DFT results

r²SCAN on HSE06 geometries run on monoclinic gallium sesquioxide, gallium-site platinum, charge 0, spin 1/2, on the Ga site with 6 O at a mean 2.00 Å, about C1 symmetry, nucleus: O with 2 Ga at 1.81 to 1.89 Å and 1 Pt at 2.23 Å, 2.23 Å from the atom with the most spin (remark: in a test radical the isotropic part was over 25% off the all-electron value) finished: isotropic ¹⁷O hyperfine constant A_iso = -123 MHz, ¹⁷O anisotropic HFCC A_aniso (A∥ = A_iso + 2A_aniso) = -26.7 MHz